BCl3/β-Si3N4(10-10) (clean surface), coverage 0.76 per nm², intact | RPBE-D3//r²SCAN+rVV10 (remark: not checked against measurements; at best metastable, as a reacted form is lower in r2SCAN+rVV10; a bond of the surface opens) | E_ads (negative for stable adsorption): -1.00 eV
aqueous HF2⁻ etch step that cleaves the Si-H bond of SiH2(NH2)-H (a cluster representing H-rich nitride or polysilazane), 3 further explicit waters, etchant at 1 mol/L, an alternative to the lowest path found, associative path | ωB97M-V/SMD//B3LYP-D4 (remark: this method missed its lab check) | maximum Gibbs energy rise from the reactants or any minimum to a later transition state at 25 °C: 70.9 kJ mol⁻¹
amorphous HfO2/amorphous Al2O3 heterostructure, Hf atom (bonded to 5 O at 1.97 to 2.11 Å; 6.0 Å from the defect's centre; 0.8 Å into the amorphous HfO2 from the interface) at interstitial H (charge +1; 1.9 Å into the amorphous Al2O3 from the interface) in a stack | r²SCAN ΔSCF on HSE06 geometries (remark: atoms' shifts narrowly missed their lab check; one small model of the interface; the frozen core made Hf's shifts 21% too large in test molecules) | Hf 4f chemical shift from the average binding energy in the bulk-like region of the amorphous HfO2 in the absence of the defect: 0.17 eV
one Cs atom on free-standing monolayer h-BN with a 21.8° tilt boundary of pentagons and heptagons, with N-N bonds, where it lands from above, in a periodic sheet of 96 atoms | r²SCAN+rVV10 (remark: the cell has a second, opposite boundary) | highest occupied molecular orbital (HOMO) energy with respect to the vacuum on the atom's side of the sheet: -2.31 eV | energy of the lowest unoccupied state referenced to the atom-side vacuum level: -2.25 eV
transition state for the gas-phase protolysis reaction SiHCl2I + HI → SiHClI2 + HCl, singlet path | ωB97X-D3(BJ) | absolute frequency of the imaginary mode: 320 cm-1 | Hirshfeld fragment charge (first reactant): 0.07 e
first intermediate species in the mechanism by which OH⁻ splits the Si–N linkage of SiF3–N(CH3)2 (a molecular cluster model of SiCN) in water, 3 further explicit waters, etchant at 1 mol/L, associative path; at this point: adduct | ωB97M-V/SMD//B3LYP-D4 | Si–N(leaving group) Wiberg bond index: 0.70 | IAO net charge q(Si) of the central atom: 1.94 e | IAO charge on the leaving N: -0.70 e | Wiberg bond index of the newly formed Si–O bond: 0.69
dissociation of adsorbed SiF2I into adsorbed SiFI and F on the Co/Si-terminated CoSi2(110) surface | optB88-vdW//rev-vdW-DF2 (remark: not checked against measurements) | reaction energy for separately adsorbed reactants and products: 0.54 eV
O vacancy with added F near the interface of SiO2 on the polar faces of 4H-SiC (model 3), 0.8 Å into the amorphous SiO2 from interface 1, the Si face, (0001), of 4H-SiC against SiO2 | DFT-HSE06 (remark: one site in one model; its depth differs with its charge; not checked against measurements) | dissociation energy for release of a free F atom, defect charge q = +1 in both initial and final states: 6.79 eV | Eb(F) (free-atom reference, EF = EV of 4H-SiC, positive if bound): 5.70 eV
nitrogen on the oxygen site with added hydrogen near the interface of a-Al2O3 on a-InGaZnO4, 2.7 Å into the amorphous Al2O3 from interface 1 | DFT-r2SCAN (remark: one site in one model; includes a wider rearrangement of the stack; not checked against measurements) | binding energy relative to interstitial H 5.2 Å into amorphous Al2O3, bound positive, Fermi level at the amorphous InGaZnO4 conduction band edge: 0.53 eV
monoclinic HfO2, Al–La complex (Al_Hf–La_Hf), in its lowest form at each charge | DD-r²SCAN (remark: not checked against measurements) | lowest diagonal component of the elastic dipole tensor in its principal axes, for charge state -2 and a Fermi level at the valence band edge (positive if it swells the crystal): 0.9 eV | intermediate principal component of the defect elastic dipole in charge state -2, Fermi energy at the valence-band maximum, positive for a defect that expands the host: 11.5 eV | largest principal value of the elastic dipole tensor in charge state -2 with the Fermi level at the VBM (positive for lattice expansion): 26.8 eV
rutile TiO2 in P42/mnm, Rh on Ti's site, net spin 1 μB at charge 0 and 0 μB at charge -1 | DD-r²SCAN (remark: depends on the cell's size; such values missed their lab check) | energy released on relaxing charge state 0 from the equilibrium geometry of charge state -1 to its own: 0.66 eV | HR factor, q = 0, starting at the q = -1 geometry: 14 | effective mode energy in charge state 0, one-dimensional 0/-1 configuration coordinate: 37 meV | energy released on relaxing charge state -1 from the equilibrium geometry of charge state 0 to its own: 0.67 eV | HR factor, q = -1, starting at the q = 0 geometry: 14 | effective mode energy in charge state -1, one-dimensional 0/-1 configuration coordinate: 37 meV
ZrO2(-111) (monoclinic, hydroxylated, bridging OH at 4.5 nm⁻²), surface Zr atom (bonded to 7 O, and to O of the adsorbate; 1.7 Å below the adsorbate-free surface's top heavy atom) beside intact adsorbed Si(OEt)4, coverage 0.75 per nm² | r²SCAN+rVV10 (remark: a bond of the surface opens) | shortest Zr–O bond length: 2.01 angstrom | maximum bond distance r_max(Zr–O): 2.38 angstrom | distance from surface Zr to the bonded O atom of the adsorbate: 2.56 angstrom
H interstitial near the amorphous HfO2/monolayer WSe2 interface, 0.3 Å into the monolayer WSe2 from interface 2, bonded to 1 O at charge +1, bonded to 1 Se at charge -1 | TASK (remark: one site in one model; one charge is only metastable; includes a wider rearrangement of the stack; the defect moves or rebonds away from this site; its depth differs with its charge; the same calculation in HSE06 missed its lab check) | trap level Et(+1/-1) measured from EV of the WSe2 monolayer: 2.36 eV
gaseous Ta(NEtMe)2, name: bis(ethylmethylamido)tantalum | G0W0@ωB97X-D3(BJ)//ωB97X-D3(BJ) (remark: not checked against measurements) | binding energy of occupied level 7, counted from the highest, with levels of like energy grouped: 12.7 eV | binding energy of occupied level 8, counted from the highest, with levels of like energy grouped: 12.7 eV | binding energy of occupied level 9, counted from the highest, with levels of like energy grouped: 13.3 eV | binding energy of occupied level 10, counted from the highest, with levels of like energy grouped: 14.1 eV | binding energy of occupied level 11, counted from the highest, with levels of like energy grouped: 14.7 eV | binding energy of occupied level 12, counted from the highest, with levels of like energy grouped: 14.8 eV
Al4 As1 Sb3 in P-43m, Se substitutional on Sb (Se_Sb), an ordered alloy, in the growth that favours it most, with chemical potentials relative to the elements of -1.65 eV for Se and -0.48 eV for Sb | r²SCAN+rVV10 with HSE06 band edges (remark: not checked against measurements) | E_f(q = +1, EF = E_VBM): -0.33 eV | E_f(q = -1, EF = E_VBM): 3.22 eV | formation energy for EF in the middle of the band gap: 0.38 eV
a-InGaZnO (In:Ga:Zn = 1:1:4), O atom (of a hydroxyl; neighbours Ga at 1.87 Å (which has 4 O), Zn at 2.10 Å (4 O), Zn at 2.25 Å (4 O); H at 0.986 Å; 0.99 Å from the defect) at interstitial H (charge -1; as a hydroxyl; nearest metals Ga at 2.4 Å, Ga at 2.6 Å, Ga at 2.6 Å, Zn at 2.7 Å and Zn at 2.8 Å) | LAK on r²SCAN geometries (remark: such values missed their lab check; a learned potential made the glass; it may ionize in a larger cell; metals trap two of the electrons, and in HSE06 such forms are almost never as stable as charge +1; includes a lasting rearrangement of the glass) | nuclear quadrupole coupling constant C_Q of ¹⁷O: 5.34 MHz | EFG asymmetry parameter η: 0.89
sphalerite ZnSe, Se vacancy (V_Se), net spin 1 μB at charge +1 and 0 μB at charge 0 | DD-r²SCAN (remark: one charge is never the lowest (negative U); such values missed their lab check) | energy released on relaxing charge state 0 from the equilibrium geometry of charge state +1 to its own: 1.30 eV
alpha-quartz SiO2 in P3221, P–vacancy complex (P_Si–V_Si), net spin 0 μB at charge -1 and 1 μB at charge -2 | DFT-HSE06 (remark: a lower electronic state was found; one charge is never the lowest (negative U); one vibration describes it poorly; such values missed their lab check) | HR factor, q = -1, starting at the q = -2 geometry: 88 | effective mode energy in charge state -1, one-dimensional -1/-2 configuration coordinate: 36 meV | effective mode energy in charge state -2, one-dimensional -1/-2 configuration coordinate: 19 meV | PL band width W(0 K) for hole capture by the -2 state: 0.54 eV
bare (100) face of MgO, surface Mg atom (bonded to 5 O, and to F of the adsorbate; 0.3 Å above the adsorbate-free surface's top heavy atom) beside reacted XeF2 (split into Xe (with no bond to the surface) and 2 × F (on Mg)), coverage 0.71 per nm² | r²SCAN ΔSCF on r²SCAN+rVV10 geometries (remark: its lab check passed, but had no case like this; its calibration, in a metal, may not carry over; other products may be lower) | Mg 2p3/2 core-level binding energy (CLBE, from the surface's pre-adsorption vacuum level, aligned to one measured peak): 53.89 eV
Ir(111) with no preadsorbed species, band of the skeletal bend at N bonded to two C and two Ir (mixed with the skeletal bend at Ir bonded to 9 Ir and N; the 3rd highest in wavenumber of 3 such; one mode per cell) at the reacting site before the step NMe2* + H* → HNMe2 (earlier: HNMe2 dissociates at a bond to H), 1.0 nm² cell | rev-vdW-DF2 (remark: not checked against measurements) | integrated IR absorption intensity per cell, polarised along the surface normal: 0.0 km/mol
a-InGaZnO (In:Ga:Zn = 1:4:1), Ga atom (with a share of the trapped electrons; neighbours O at 1.88, 1.94 and 1.96 Å; nearest metal Ga at 2.59 Å; 1.41 Å from the defect) at an O vacancy (charge 0; the missing O was bonded to 3 Ga and 1 Zn; nearest metals Ga at 1.4 Å, Ga at 1.8 Å, Ga at 2.4 Å, Zn at 2.5 Å and Ga at 3.7 Å) | LAK on r²SCAN geometries (remark: such values missed their lab check; a learned potential made the glass) | C_Q(⁷¹Ga): 24.8 MHz | EFG asymmetry parameter η: 0.76
the reaction Ti(N(CH3)2)3(Cp)* + H* → Ti(N(CH3)2)3* + CpH* on Si-terminated C49-TiSi2(021) (axes a < c < b) | r²SCAN+rVV10//rev-vdW-DF2 (remark: this method puts whole depositions too far uphill) | reaction energy for separately adsorbed reactants and products: -0.81 eV
thermal ALD growth of Mo on the Mo(111) surface by alternating pulses of CpMo(η3-allyl)(CO)2 and O3, doses: 10 Pa for 2 s then 100 Pa for 10 s, with 5 s purges | a mean-field microkinetic model on RPBE//rev-vdW-DF2 (worse than guessing on published processes) (remark: this model missed its lab check; the growth of metal is probably false, as such processes give oxides; the precursor already loosens a ligand as it lands; the model has no sink for the precursor's carbon, so any that stays limits growth; saturation is unsure, as dense layers rebuild the surface; etching; that may be false, as this functional puts deposition too far uphill; etching may be this functional's error) | net Mo atom uptake per ALD cycle at 400 °C: -0.28 atoms/nm²
3C-SiC in F-43m, C self-interstitial (C_i), 3C polytype, charge 0, D2d symmetry, local vibrational mode: the 2nd highest of 2, 2-fold degenerate | DFT-r2SCAN (remark: the ground state's spin is unsure) | ¹²C→¹³C isotope shift of the harmonic frequency for the defect's C atom: -15.4 cm-1
gaseous La(NHMe)3, name: tris(methylamido)lanthanum | B2GP-PLYP-D3(BJ)//ωB97X-D3(BJ) (remark: not checked against measurements) | vertical ionisation energy (VIE): 7.61 eV | IE_ad (rearranged cation structure): 6.92 eV | EA (adiabatic): 0.19 eV | vertical detachment energy (VDE) of the anion: 0.31 eV
CH3N(CH3)CH2CH2NCH3 adsorbed on the (10-11) facet of Ni2Al3 with Al as the terminating layer | rev-vdW-DF2 (remark: this method missed its lab check) | energy of formation from CH4(g), NH3(g) and H2(g): 2.74 eV
CH2* → CH* + H* on η2-CuAl(001) (Al/Cu-terminated, axis convention b < c < a) | rev-vdW-DF2 (remark: this method missed its lab check) | Ea from the adsorbed reactant: 1.59 eV
amorphous Ga-Zn oxide (Ga:Zn = 5:1), O atom (bonded to 3 Ga and 1 Zn; 3.33 Å from the defect) at interstitial H (charge +1; as a hydroxyl; nearest metals Ga at 2.3 Å, Zn at 2.4 Å, Zn at 2.8 Å, Ga at 3.0 Å and Ga at 3.3 Å) | DFT-r2SCAN (remark: not checked against measurements; a learned potential made the glass; without the cell's charged background, about 0.2 eV higher per unit of positive charge; with the core hole its sign may differ) | initial-state contribution to the O 1s binding energy shift from the average over O atoms in the defect-free film: 0.68 eV | initial-state O 1s core-level binding energy shift relative to the same atom in the defect-free structure: 0.23 eV
hexagonal La2O3, Mn substitutional on La (Mn_La), charge -1, spin 5/2, about C3v symmetry, nucleus: La with 7 O at 2.39 to 2.73 Å, 5.83 Å from the atom with the most spin, mean of 3 alike | r²SCAN on HSE06 geometries (remark: hardly checked against measurements for such a metal; the isotropic part lacks core polarization) | isotropic HFCC for lanthanum-139: 0.52 MHz | anisotropic HF constant b of ¹³⁹La (defined by A∥ = a + 2b): 0.12 MHz
uncovered Ni(111) surface, etch step HCl(g) → Cl (on 3 Ni) + H (on 3 Ni) (HCl breaking its H-Cl bond), 0.83 nm² cell | r²SCAN+rVV10 | ZPE(product) − ZPE(separated reactants): 0.03 eV
wurtzite ZnO(0001) capacitor with W-terminated WN(0001) electrodes under short-circuit boundary conditions, 8 cation planes thick, NiAs-type WN strained to fit the film, single domain | r²SCAN+rVV10 (remark: not checked against measurements; an interface reacted; carriers spilled into the film in r2SCAN+rVV10, so barriers and fields reflect a pinned band edge, not the interface) | out-of-plane zero-field polarization of the structure at the film center, relative to the layered hexagonal phase: 80.7 μC/cm² | D (mid-film): 77.2 μC/cm²
a-InGaZnO (In:Ga:Zn = 2:1:3), O atom (bonded to 2 Ga and 1 Zn; 3.88 Å from the defect) at interstitial H (charge -1; as H on metal; nearest metals Ga at 1.6 Å, In at 2.1 Å, In at 2.9 Å, Zn at 3.4 Å and Ga at 3.7 Å) | DFT-r2SCAN (remark: such values missed their lab check; a learned potential made the glass; usually not the lowest form at this charge; includes a lasting rearrangement of the glass) | nuclear quadrupole coupling constant C_Q of ¹⁷O: 4.78 MHz | EFG asymmetry parameter η: 0.47